Computed values

Compound	Symmetry	Case	Method	Remark	Result
baddeleyite-type HfO₂	-	Al–vacancy defect pair (Al_Hf–V_O), O site type: 3 × Hf at mean 2.08 Å, spin polarization 0 μB at q = +1 and 1 μB at q = 0	DD-r²SCAN	such barriers missed their lab check, and real ones can be far lower	classical capture barrier from the configuration-coordinate curves (electron capture at charge +1) 0.13 eV; Marcus capture barrier (electron capture at charge +1) 0.10 eV
wurtzite GaN	P63mc	Cd on Ga's site next to Cd on Ga's site, net spin 3 μB at charge +1 and 2 μB at charge 0	DD-r²SCAN	the spin is unsure; from an extrapolated curve; such barriers missed their lab check, and real ones can be far lower	classical capture barrier from the configuration-coordinate curves (hole capture at charge 0) 0.00 eV; Marcus capture barrier (hole capture at charge 0) 0.00 eV